Calculated properties

We ran r2SCAN+rVV10 on acetic acid adsorbed on bare Si(100), with buckled dimers (p(2×2)) (intact molecule, surface coverage 0.85 nm^-2) (remark: this method missed its lab check) and found that its adsorption energy (negative if bound) is -1.60 eV.
When HI adsorbed on CoSi2(110) exposing both Co and Si atoms is calculated with rev-vdW-DF2 (remark: this method missed its lab check; some starts fell apart, so it may be short-lived), the adsorption energy E_ads (negative = bound) is -0.53 eV.
We ran RPA@PBEsol//r2SCAN+rVV10 on HCl on H-terminated Si0.5Ge0.5(100)-(2×1), with one H per dimer atom (intact molecule, surface coverage 0.82 nm^-2) (remark: not checked against measurements; one random arrangement of the alloy) and found that its adsorption energy (negative if bound) is -0.14 eV.
We ran rev-vdW-DF2 on CF4* on Co(0001) (remark: this method missed its lab check) and found that its adsorption energy E_ads (negative = bound) is -0.14 eV and its formation energy relative to HF(g), CH4(g) and H2(g) is 2.37 eV.
When SiH4 on α-quartz SiO2(0001) with 9.7 F per nm² (intact molecule, surface coverage 0.70 nm^-2) is calculated with RPA+rSE@PBEsol//r2SCAN+rVV10 (remark: not checked against measurements), the adsorption energy (negative if bound) is -0.15 eV.
We ran rev-vdW-DF2//r2SCAN+rVV10 on AlCl3 adsorbed on 4H-SiC(0001), with one OH on each top Si atom (coverage 1.02 per nm², intact) (remark: not checked against measurements; an idealized termination; counts from the monomer, though the vapour can be largely dimers) and found that its adsorption energy (negative if bound) is -1.51 eV.
We ran rev-vdW-DF2 on AsH3 adsorbate on the clean (111) surface of rhodium (intact molecule, surface coverage 1.01 nm^-2) (remark: the same calculation in r2SCAN+rVV10 missed its lab check; at best metastable, as a reacted form is lower in r2SCAN+rVV10) and found that its adsorption energy (negative if bound) is -1.29 eV.
We ran rev-vdW-DF2//r2SCAN+rVV10 on V(NMe2)4 adsorbed on hydroxylated α-Al2O3(0001), with 15.3 bridging OH per nm² (intact molecule, surface coverage 0.73 nm^-2) (remark: not checked against measurements) and found that its adsorption energy (negative if bound) is -0.66 eV.
We ran optB88-vdW//rev-vdW-DF2 on adsorbed H2O on Si-terminated TaSi2(10-12) (remark: the same calculation in rev-vdW-DF2 missed its lab check) and found that its adsorption energy E_ads (negative = bound) is -0.43 eV.
We ran RPBE-D3//r2SCAN+rVV10 on BCl3 on clean monoclinic HfO2(001) (intact molecule, surface coverage 0.95 nm^-2) (remark: not checked against measurements; the surface is metastable, as it has a lower form; at best metastable, as a reacted form is lower in r2SCAN+rVV10; a bond of the surface opens) and found that its adsorption energy (negative if bound) is -2.11 eV.
We ran optB88-vdW//rev-vdW-DF2 on IrO3 adsorbed on Ir(211) (remark: the same calculation in rev-vdW-DF2 missed its lab check) and found that its adsorption energy E_ads (negative = bound) is -4.38 eV and its formation energy (reference species: Ir(s), H2O(g), H2(g)) is 1.92 eV.
We ran RPBE//rev-vdW-DF2 on MoOI2* on Mo(321) (remark: the same calculation in rev-vdW-DF2 missed its lab check; a bond is so stretched that an adsorbate may be little more than its pieces; some starts fell apart, so it may be short-lived) and found that its adsorption energy E_ads (negative = bound) is -5.48 eV and its formation energy referenced to solid Mo and gas-phase HI, H2O and H2 is -5.05 eV.
We ran vdW-DF2 on WF6 adsorbate on the clean (111) surface of palladium (intact molecule, surface coverage 0.95 nm^-2) (remark: the same calculation in r2SCAN+rVV10 missed its lab check) and found that its adsorption energy (negative if bound) is -0.43 eV.
When SiMe3Cl adsorbed on hydroxylated monoclinic ZrO2(-111), with 4.5 bridging OH per nm² (coverage 0.75 per nm², intact) is calculated with RPA+rSE@PBEsol//r2SCAN+rVV10 (remark: not checked against measurements; at best metastable, as a reacted form is lower in r2SCAN+rVV10), the adsorption energy (negative if bound) is -0.68 eV.
We ran RPBE-D3//r2SCAN+rVV10 on AlMe2Cl adsorbed on bare rutile TiO2(110) (intact molecule, surface coverage 0.87 nm^-2) (remark: not checked against measurements; depends on the slab's thickness; counts from the monomer, though the vapour can be largely dimers) and found that its adsorption energy (negative if bound) is -1.73 eV.
We ran HSE06-D3//r2SCAN+rVV10 on NH adsorbed on β-Si3N4(0001) with 6.0 NH2 and 6.0 NH per nm² (intact molecule, surface coverage 0.67 nm^-2) (remark: not checked against measurements; at best metastable, as a reacted form is lower in r2SCAN+rVV10) and found that its adsorption energy (negative if bound) is -1.30 eV.